[r2SCAN meta-GGA] antiperovskite Ni₃CdC: theoretical density = 8.92 g/cm3, decomposition energy ΔEd (compound minus competing phases) = 27 meV/atom, cohesive energy (E_coh) = 4.51 eV atom⁻¹, D(EF) = 0.88 per eV per atom
[r2SCAN meta-GGA] Ra3Al5 (P63/mmc): theoretical density = 5.25 g/cm3, decomposition energy ΔEd (compound minus competing phases) = -16 meV/atom, cohesive energy (E_coh) = 2.98 eV atom⁻¹, D(EF) = 0.42 per eV per atom
[r2SCAN meta-GGA] Sr₂Pt₇AlAs₃ (I4̄m2): theoretical density = 12.32 g/cm3, decomposition energy ΔEd (compound minus competing phases) = 27 meV/atom, cohesive energy (E_coh) = 5.12 eV atom⁻¹, D(EF) = 0.33 per eV per atom
[GGA-PBEsol] Ti₅Sn₄ (P6₃/mcm): theoretical density = 7.11 g/cm3, decomposition energy ΔEd (compound minus competing phases) = 13 meV/atom, D(EF) = 0.70 per eV per atom
[r2SCAN meta-GGA] SrCa₄Pd₂Sb (I4/mcm), spin-restricted: theoretical density = 4.22 g/cm3, cohesive energy (E_coh) = 3.35 eV atom⁻¹, D(EF) = 0.411 per eV per atom
[r2SCAN meta-GGA] Ga2Si2O7 (C2/c): theoretical density = 4.21 g/cm3, decomposition energy ΔEd (compound minus competing phases) = 27 meV/atom, cohesive energy (E_coh) = 5.74 eV atom⁻¹
[r²SCAN+rVV10] Ag₂CdSiSe₃S (Cm): theoretical density = 5.33 g/cm3, decomposition energy ΔEd (compound minus competing phases) = 43 meV/atom, cohesive energy (E_coh) = 3.40 eV atom⁻¹
[r2SCAN meta-GGA] SrGaIrO₆ (P312): theoretical density = 6.02 g/cm3, decomposition energy ΔEd (compound minus competing phases) = 76 meV/atom, cohesive energy (E_coh) = 4.80 eV atom⁻¹
[r²SCAN+rVV10] Ag₂GeSeS₂ (Imm2): theoretical density = 5.16 g/cm3, decomposition energy ΔEd (compound minus competing phases) = 26 meV/atom, cohesive energy (E_coh) = 3.46 eV atom⁻¹
[r2SCAN meta-GGA] Ca₄CoO₆ (R3̄c): theoretical density = 3.96 g/cm3, decomposition energy ΔEd (compound minus competing phases) = 6 meV/atom, cohesive energy (E_coh) = 5.41 eV atom⁻¹
[r²SCAN+U] Rb₂LiFeF₆ (Fm3̄m): theoretical density = 4.19 g/cm3, decomposition energy ΔEd (compound minus competing phases) = -7 meV/atom
[r2SCAN meta-GGA] full-Heusler Pd₂MnSb: theoretical density = 9.69 g/cm3, decomposition energy ΔEd (compound minus competing phases) = 40 meV/atom, cohesive energy (E_coh) = 3.94 eV atom⁻¹, D(EF) = 0.32 per eV per atom
[r²SCAN+U] Ba₂ScMoO₆ (I4/mmm): theoretical density = 6.17 g/cm3, decomposition energy ΔEd (compound minus competing phases) = -6 meV/atom
[r2SCAN meta-GGA] Y27AlB53 (P-6m2), no spin: theoretical density = 5.00 g/cm3, cohesive energy (E_coh) = 6.08 eV atom⁻¹, D(EF) = 0.29 per eV per atom
[r2SCAN meta-GGA] V2B (I4/mcm): theoretical density = 6.00 g/cm3, decomposition energy ΔEd (compound minus competing phases) = 55 meV/atom, cohesive energy (E_coh) = 5.79 eV atom⁻¹, D(EF) = 0.58 per eV per atom
[r²SCAN+rVV10] Cs₃Pd₂Hg₇ (I4/mmm): theoretical density = 8.06 g/cm3, decomposition energy ΔEd (compound minus competing phases) = 23 meV/atom, cohesive energy (E_coh) = 1.63 eV atom⁻¹, D(EF) = 0.32 per eV per atom